First-principles data

Formula & Space group & Case & Theory & Remark & Surface energy γ [J m⁻²] \\
\hline
t-HfO₂(100) slab & - & thickness t = 3.6 Å & r2SCAN & doubtful: it includes the strain energy of another functional's geometry & 1.14 \\
Ti₂HfCN₂(010) slab & Imm2 & thickness t = 8.7 Å & PBE & doubtful: it includes the strain energy of another functional's geometry & 1.33 \\
Ga2Al2C3 & R-3m & (11-20) surface, 8.4 Å film & PBE+D3(BJ) & doubtful: it includes the strain energy of another functional's geometry & 1.92 \\
cristobalite-like GeSe₂(110) slab & I4̄2d & thickness t = 8.1 Å & PBEsol & - & 0.53 \\